First-principles data

Compound & Symmetry & System & Method & Lattice constant a [Å] & Lattice constant c [Å] & Mean distance from the doped site to its 4 nearest neighbours [Å] & Change in volume per atom [%] \\
\hline
tetragonal YSi$_{2}$NbO$_{8}$ & I$\bar{4}$m2 & Ga$_{\mathrm{Si}}$ center (site 1 of 2), 12.5% Ga substitution & GGA-PBE & 6.765 & 6.041 & 1.829 & 1.830 \\